First-principles data

[DFT-r2SCAN] Y5Ag2Si2 [Cmce]: PDOS(EF) of yttrium 4d orbitals per eV per atom of Y = 0.92, PDOS(EF) of silver 4d orbitals per eV per atom of Ag = 0.043, PDOS(EF) of silicon 3p orbitals per eV per atom of Si = 0.28
[DFT-r2SCAN] Sc3NbNi8 [R3m]: E_form = -0.39 eV atom⁻¹